Calculated properties

| crystal | system | functional | remark | result |
|---|---|---|---|---|
| amorphous gallium-zinc oxide (1:1 Ga:Zn) | O atom (bonded to 1 Ga and 2 Zn; 3.59 Å from the defect) at an O vacancy with one H 2.8 Å away (charge -1; as H on metal; the missing O was bonded to 2 Ga and 1 Zn; the metals nearest to the vacant site are Ga at 1.5 Å, Zn at 1.9 Å, Ga at 2.1 Å, Zn at 3.3 Å and Ga at 3.4 Å) | HSE06 on r2SCAN geometries | such values missed their lab check; a learned potential made the glass; metals trap two of the electrons | ¹⁷O quadrupole coupling constant (C_Q) 5.32 MHz |
| In-Ga-Zn oxide (amorphous, 10:1:1 metal atomic ratio) | O atom (bonded to 4 In; 3.83 Å from the defect) at an O vacancy holding one H (charge -1; as H on metal; the missing O was bonded to 3 In and 1 Ga; nearest metals In at 1.8 Å, Ga at 1.9 Å, In at 2.4 Å, In at 2.8 Å and In at 3.4 Å) | HSE06 on r2SCAN geometries | such values missed their lab check; a learned potential made the glass; it may ionize in a larger cell; metals trap two of the electrons, and in HSE06 such forms are almost never as stable as charge +1 | ¹⁷O quadrupole coupling constant (C_Q) 3.78 MHz |
| amorphous indium-zinc oxide (1:5 In:Zn) | O atom (bonded to 4 Zn; 3.91 Å from the defect) at an O vacancy with one H 2.3 Å away (charge -1; as H on metal; the missing O was bonded to 1 In and 4 Zn; the metals nearest to the vacant site are Zn at 1.5 Å, Zn at 1.7 Å, Zn at 2.0 Å, Zn at 2.4 Å and In at 2.4 Å) | DFT (r2SCAN) | such values missed their lab check; a learned potential made the glass; it may ionize in a larger cell; metals trap two of the electrons, and in HSE06 such forms are almost never as stable as charge +1 | ¹⁷O quadrupole coupling constant (C_Q) -1.99 MHz; EFG asymmetry parameter η 0.52 |
| amorphous Ga2O3 | O atom (bonded to 4 Ga at 1.87 to 2.18 Å), defect-free, quenched sample 8 | LAK on r2SCAN geometries | such values missed their lab check; a learned potential made the glass | ¹⁷O quadrupole coupling constant (C_Q) 2.80 MHz |
| amorphous indium-gallium oxide (1:2 In:Ga) | O atom (bonded to 1 In and 2 Ga; 3.02 Å from the defect) at interstitial H (charge +1; as a hydroxyl; nearest metals Ga at 2.4 Å, In at 2.6 Å, In at 2.7 Å, In at 3.0 Å and Ga at 3.1 Å) | HSE06 on r2SCAN geometries | such values missed their lab check; a learned potential made the glass | ¹⁷O quadrupole coupling constant (C_Q) 5.08 MHz |
| amorphous indium-zinc oxide (1:2 In:Zn) | O atom (bonded to 2 In and 2 Zn; 3.57 Å from the defect) at an O vacancy (charge +2; the missing O was bonded to 5 Zn; nearest metals Zn at 2.0 Å, Zn at 2.1 Å, Zn at 2.1 Å, Zn at 2.5 Å and Zn at 2.5 Å) | HSE06 on r2SCAN geometries | such values missed their lab check; a learned potential made the glass; includes a lasting rearrangement of the glass | ¹⁷O quadrupole coupling constant (C_Q) 3.74 MHz |
| amorphous gallium-zinc oxide (5:1 Ga:Zn) | O atom (bonded to 3 Ga at 1.89 to 1.92 Å) (the higher in coupling of 2 such), pristine, quenched model 5 | r2SCAN with semicore states | such values missed their lab check; a learned potential made the glass | ¹⁷O quadrupole coupling constant (C_Q) 6.21 MHz |
| In-Ga-Zn oxide (amorphous, 1:4:1 metal atomic ratio) | O atom (bonded to 2 Ga and 1 Zn; to 3 Ga without the defect; 1.68 Å from the defect) at an O vacancy holding one H (charge -1; as H on metal; the missing O was bonded to 2 Ga; nearest metals Ga at 1.9 Å, Ga at 2.3 Å, Zn at 2.6 Å, Ga at 2.9 Å and Zn at 3.0 Å) | LAK on r2SCAN geometries | such values missed their lab check; a learned potential made the glass; metals trap two of the electrons, and in HSE06 such forms are almost never as stable as charge +1 | ¹⁷O quadrupole coupling constant (C_Q) 4.66 MHz |
| amorphous Ga-Zn oxide (Ga:Zn = 2:1) | O atom (bonded to 3 Zn; 3.44 Å from the defect) at interstitial H (charge -1; as a hydroxyl; nearest metals Ga at 2.3 Å, Zn at 2.5 Å, Ga at 2.7 Å, Zn at 2.8 Å and Ga at 2.9 Å) | LAK on r2SCAN geometries | such values missed their lab check; a learned potential made the glass; metals trap two of the electrons | ¹⁷O quadrupole coupling constant (C_Q) 5.22 MHz |
| In-Ga-Zn oxide (amorphous, 4:1:1 metal atomic ratio) | O atom (bonded to 3 In and 1 Zn; 2.83 Å from the defect) at interstitial H (charge -1; as a hydroxyl; nearest metals Zn at 2.5 Å, In at 2.5 Å, In at 2.7 Å, In at 2.8 Å and In at 3.0 Å) | DFT (r2SCAN) | such values missed their lab check; a learned potential made the glass; metals trap two of the electrons, and in HSE06 such forms are almost never as stable as charge +1; includes a lasting rearrangement of the glass; the sign means little, as η is near 1 | ¹⁷O quadrupole coupling constant (C_Q) 2.26 MHz; EFG asymmetry parameter η 0.93 |
| In-Ga-Zn oxide (amorphous, 1:2:1 metal atomic ratio) | O atom (bonded to 2 In and 2 Zn; 3.08 Å from the defect) at an O vacancy (charge +2; the missing O was bonded to 1 In, 1 Ga and 1 Zn; nearest metals Ga at 1.9 Å, Zn at 2.1 Å, In at 3.0 Å, In at 3.1 Å and In at 3.4 Å) | DFT (r2SCAN) | such values missed their lab check; a learned potential made the glass; the structure isn't a minimum in HSE06; includes a lasting rearrangement of the glass; the sign means little, as η is near 1 | ¹⁷O quadrupole coupling constant (C_Q) -1.57 MHz; EFG asymmetry parameter η 0.97 |
| amorphous indium-gallium oxide (1:5 In:Ga) | O atom (bonded to 1 In and 2 Ga; 3.00 Å from the defect) at interstitial H (charge +1; as a hydroxyl; nearest metals Ga at 2.5 Å, Ga at 2.6 Å, In at 2.8 Å, Ga at 2.8 Å and Ga at 2.8 Å) | LAK on r2SCAN geometries | such values missed their lab check; a learned potential made the glass; includes a lasting rearrangement of the glass | ¹⁷O quadrupole coupling constant (C_Q) 6.84 MHz |